{"compound": "V2Te3", "space_group": "P-1", "method": "r2SCAN meta-GGA", "magnetisation [T]": 0.37, "spin polarisation at Fermi level [%]": 71}
{"compound": "AmTa4O11", "space_group": "P6322", "method": "r2SCAN meta-GGA", "formation energy [eV/atom]": -3.2}
{"compound": "TlPbI3", "space_group": "Cmcm", "method": "r2SCAN+rVV10", "computed least direct gap slope with log volume [eV]": 1.14, "hydrostatic bulk modulus [GPa]": 21.7}
{"compound": "FrNa2Bi", "space_group": "Pmmn", "method": "r2SCAN+rVV10", "hole mass (along a) [m_e]": 0.32, "hole mass (along b) [m_e]": 1.8, "hole mass (along c) [m_e]": 11}
{"compound": "TaZn3", "space_group": "Pm-3m", "method": "r2SCAN meta-GGA", "computed band gap [eV]": 0.0}
{"compound": "MgZr2Au3", "space_group": "P4/mmm", "method": "r2SCAN meta-GGA", "field gradient Vzz (Mg) [×10²¹ V/m²]": 0.34, "field gradient's asymmetry (Mg)": 0.00, "quadrupole coupling size (Mg) [MHz]": 1.61, "highest NQR line (Mg) [MHz]": 0.484, "field gradient Vzz (Zr) [×10²¹ V/m²]": 1.84, "field gradient's asymmetry (Zr)": 0.00}
{"compound": "La2Co2Sn2C", "space_group": "C2/m", "method": "r2SCAN meta-GGA", "formation energy [eV/atom]": -0.5}
{"compound": "Ti3WC4", "space_group": "R-3m", "method": "r2SCAN meta-GGA", "bulk modulus [GPa]": 293}
{"compound": "FrHg5Cl11", "space_group": "C2/m", "method": "r2SCAN+rVV10", "volume [Å³/atom]": 28}
{"compound": "BaAgSb2", "space_group": "P4/nmm", "method": "r2SCAN+rVV10", "mean interband ε2 from 800 to 2500 nm": 13}
{"compound": "K2LiAgF6", "space_group": "Fm-3m", "method": "r2SCAN shifted to the HSE06 gap", "refractive index at long wavelengths": 1.67, "electronic permittivity": 2.80, "refractive index at 589 nm": 1.75, "Abbe number": 7.9, "onset of direct absorption at 1 per μm [eV]": 2.86, "computed onset above band gap [eV]": 0.18}
{"compound": "Cs4NaU3O12", "space_group": "Im-3m", "method": "r2SCAN meta-GGA", "plasma frequency [eV]": 0.65, "rms Fermi velocity [×10⁵ m/s]": 0.68, "resistivity times mean free path [×10⁻¹⁶ Ω m²]": 90.1, "spin polarisation of current [%]": -99}
{"compound": "Zr2Ti3Sn4", "space_group": "P21/c", "method": "r2SCAN meta-GGA", "formation energy [eV/atom]": -0.5}
{"compound": "C9H18O5", "space_group": "P21", "method": "r2SCAN+rVV10", "formation energy [eV/atom]": -0.4}
{"compound": "BaSrMgAsP", "space_group": "Cmc21", "method": "r2SCAN+rVV10", "hole mass (along a) [m_e]": 0.48, "hole mass (along b) [m_e]": 1.2, "hole mass (along c) [m_e]": 2.0}
{"compound": "KPmSe2", "space_group": "R-3m", "method": "r2SCAN+rVV10", "electron mass (in the ab plane) [m_e]": 0.46, "electron mass (along c) [m_e]": 0.72}
{"compound": "Sc6CoSb2", "space_group": "P-62m", "method": "r2SCAN meta-GGA", "states at the Fermi level per eV per atom of its element (Sc 3d)": 0.72, "states at the Fermi level per eV per atom of its element (Co 3d)": 0.26, "states at the Fermi level per eV per atom of its element (Sb 5s)": 0.008, "states at the Fermi level per eV per atom of its element (Sb 5p)": 0.065}
{"compound": "NpRh3H", "space_group": "Pm-3m", "method": "r2SCAN meta-GGA", "states at the Fermi level [per eV per atom]": 0.82}
{"compound": "ordered Sr0.5Ca0.5Cu2Al", "space_group": "P-6m2", "method": "r2SCAN meta-GGA", "elastic constant (C11) [GPa]": 156, "elastic constant (C12) [GPa]": 48.5, "elastic constant (C13) [GPa]": 16.6, "elastic constant (C33) [GPa]": 93.2, "elastic constant (C44) [GPa]": 15.1}
{"compound": "KTlWF6", "space_group": "P-31c", "method": "r2SCAN+U shifted to the HSE06 gap", "refractive index at long wavelengths": 1.59, "electronic permittivity": 2.54, "refractive index at 589 nm": 1.63, "birefringence at long wavelengths": 0.012, "birefringence at 589 nm": 0.012, "onset of direct absorption at 1 per μm [eV]": 3.22}
{"compound": "Ag3ClF2", "space_group": "Pmmn", "method": "r2SCAN shifted to the HSE06 gap", "computed onset above band gap [eV]": 1.82, "onset of direct absorption at 10 per μm [eV]": 3.79, "direct absorption at 589 nm [per μm]": 0.12, "efficiency of an ideal solar cell 0.5 μm thick by direct absorption [%]": 3.4}
{"compound": "6H-Ba3LuIr2O9", "system": "193Ir Mössbauer spectrum", "method": "r2SCAN meta-GGA", "isomer shift against Ir metal (Ir) [mm/s]": -0.41}
{"compound": "Y2Sn3", "space_group": "P4/m", "method": "r2SCAN meta-GGA", "electrons per atom (filled shells, Y 4d)": 2.2, "band centre from the Fermi level (filled shells, Y 4d) [eV]": -2.13, "electrons per atom (filled shells, Sn 5s)": 1.4, "band centre from the Fermi level (filled shells, Sn 5s) [eV]": -7.32, "electrons per atom (filled shells, Sn 5p)": 2.7, "band centre from the Fermi level (filled shells, Sn 5p) [eV]": -2.53}
{"compound": "MoGa5", "space_group": "P6322", "method": "r2SCAN meta-GGA", "volume [Å³/atom]": 16}